formula; space group; system; functional; remark; result
clean (111) surface of copper; -; "N atom (bonded to 2 C and Si, and to Cu of the surface; one of 2 alike) of intact adsorbed SiMe(NMe2)3, areal coverage of 1.14 per square nanometer"; PBEsol ΔSCF on r2SCAN+rVV10 geometries; "not checked against measurements; the hole is probably overscreened in this small cell"; core-level N 1s binding-energy shift (relative to N bonded to 2 C and Si in gaseous SiMe(NMe2)3, after adding the adsorbate-free surface's work function) 0.57 eV
Si2N2O-covered Si(001); -; "N atom (bonded to 3 Si at 1.69 to 1.78 Å; 4.3 Å from the defect's centre; 1.7 Å into the amorphous Si2N2O from the interface) at an N vacancy (charge +1; 0.7 Å into the amorphous Si2N2O from the interface) in a stack"; PBEsol ΔSCF on HSE06 geometries; "atoms' shifts narrowly missed their lab check; one small model of the interface; atoms move off their sites; not converged with the cell's size"; "N 1s chemical shift from the average binding energy in the bulk-like region of the amorphous Si2N2O in the absence of the defect -0.19 eV; initial-state component of the N 1s binding-energy shift, referenced to the average peak position inside the pristine a-Si2N2O 0.01 eV"
hydroxylated wurtzite ZnO(0001) (5.6 bridging OH/nm²); -; "N atom (in H3N2; bonded to 2 H and N, and to Zn of the surface; donating an H bond to O) of the adsorbed product of the step OH* + N2H4 → NHNH2* + H2O, areal coverage of 0.92 per square nanometer"; HSE06 ΔSCF on r2SCAN+rVV10 geometries; "not checked against measurements; the slab has an unscreened polarization field; the product may have lower forms"; N 1s binding energy shift relative to N bonded to 2 H and N in gas-phase N2H4 -2.57 eV
uncovered (100) face of Si0.5Ge0.5, reconstructed into asymmetric dimers with primitive (2×2) periodicity; -; N atom (bonded to 2 H and N, and to Si of the surface) of intact adsorbed N2H4, areal coverage of 0.82 per square nanometer; PBEsol ΔSCF on r2SCAN+rVV10 geometries; "not checked against measurements; one random arrangement of the alloy"; N 1s binding energy shift relative to N bonded to 2 H and N in gas-phase N2H4 0.85 eV
hydroxylated (001) surface of monoclinic ZrO2 with 7.5 bridging OH groups per nm²; -; "N atom (in C7H11HfN; bonded to 2 C and Hf, and to Zr of the surface) of the adsorbed product of the step O-H* + O-Hf(C5H5)(NMe2)2* → (O)2Hf(C5H5)(NMe2)* + HNMe2 (earlier: HfCp(NMe2)3 binds at O-H and loses NMe2 as HNMe2), areal coverage of 0.93 per square nanometer"; HSE06 ΔSCF on r2SCAN+rVV10 geometries; "not checked against measurements; the product may have lower forms"; core-level shift of N 1s, referenced to N bonded to 2 C and Hf in isolated HfCp(NMe2)3, mean of 3 such atoms 0.08 eV
Si3N4 on the polar faces of GaN; -; "N atom (bonded to 3 Si at 1.79 to 1.82 Å; 2.4 Å from the defect's centre; 5.0 Å into the amorphous Si3N4 from the interface at the Ga face (0001) of GaN) at an N vacancy (charge -1; 3.7 Å into the amorphous Si3N4 from the interface at the Ga face (0001) of GaN) in a stack"; HSE06 ΔSCF; "atoms' shifts narrowly missed their lab check; one small model of the interface; includes a wider rearrangement of the stack; atoms move off their sites; a lower structure may be missing"; ΔBE (N 1s, same atom, with defect minus without) -0.33 eV
amorphous HfO2 and amorphous SiO2 between TiN(001) electrodes with 1.7 more O per nm²; -; "N atom (bonded to 6 Ti at 2.09 to 2.17 Å; 2.9 Å from the defect's centre; 2.1 Å into the electrode from the electrode's outer plane against the amorphous HfO2) at O on N's site (in the electrode's outer plane against the amorphous HfO2) in a stack"; PBEsol ΔSCF on r2SCAN geometries; "atoms' shifts narrowly missed their lab check; one small model of the interface; the stack has a lower, rebuilt form"; "ΔBE (N 1s, same atom, with defect minus without) 0.08 eV; N 1s chemical shift due to initial-state effects, relative to the same atom in the defect-free system 0.06 eV; final-state contribution to the N 1s core-level shift relative to the same atom without the defect 0.02 eV"
pristine In0.5Ga0.5As(110); -; N atom (bonded to 2 H and N) of intact adsorbed N2H4, areal coverage of 0.69 per square nanometer; r2SCAN ΔSCF on r2SCAN+rVV10 geometries; "not checked against measurements; the alloy is an ordered stand-in"; "N 1s binding energy shift relative to N bonded to 2 H and N in gas-phase N2H4 -1.25 eV; ΔBE_initial-state(N 1s) vs. N bonded to 2 H and N in N2H4(g) 1.27 eV; final-state contribution to the N 1s core-level shift relative to N bonded to 2 H and N in gas-phase N2H4 -2.52 eV"
SiO2/Si3N4 (model 2); -; "N atom (bonded to 4 Si at 1.80 to 2.03 Å; 2.0 Å from the defect's centre; 5.5 Å into the amorphous Si3N4 from the other interface) at a Si dangling bond (backed by three N) (charge +1; 6.4 Å into the amorphous Si3N4 from the interface) in a stack"; HSE06 ΔSCF; "atoms' shifts narrowly missed their lab check; one small model of the interface"; ΔBE (N 1s, same atom, with defect minus without) 1.69 eV
HfO2(-111) (monoclinic, fluorinated, F coverage 18.3 nm⁻²); -; "N atom (bonded to 2 C and Ta, and to Hf of the surface; N-C 1.48 to 1.49 Å, N-Ta 2.26 Å, N-surface Hf 2.28 Å) of intact adsorbed Ta(NMe2)5, areal coverage of 0.76 per square nanometer"; PBEsol ΔSCF on r2SCAN+rVV10 geometries; "not checked against measurements; the surface is metastable, as it has a lower form; a bond of the surface opens"; shift of the N 1s binding energy relative to N bonded to 2 C and Ta in gaseous Ta(NMe2)5, mean over 5 alike atoms 2.51 eV
cubic gallium phosphide; -; Cd-for-Ga substitution next to a N-for-P substitution, charge -1, atom: N with 3 Ga at 1.99 Å and 1 Cd at 2.31 Å, part of the defect; r2SCAN ΔSCF; "such values missed their lab check; one k-point can split like atoms by about 0.3 eV"; "N 1s core-level binding energy shift relative to substitutional N on the P site in charge state 0 -0.81 eV; N 1s BE shift due to initial-state effects, relative to the N-on-P defect at q = 0 -0.87 eV; N 1s XPS shift due to final-state effects (referenced to nitrogen substituting for phosphorus in the 0 charge state) 0.06 eV"
wurtzite GaN; P63mc; Zn on Ga's site next to interstitial Be, charge +1, atom: N with 1 Be at 1.66 Å, 3 Ga at 1.99 to 2.04 Å and 1 Zn at 2.16 Å, 1.7 Å from the defect; PBEsol ΔSCF on r2SCAN geometries; such values missed their lab check; N 1s BE shift vs. pristine crystal 0.65 eV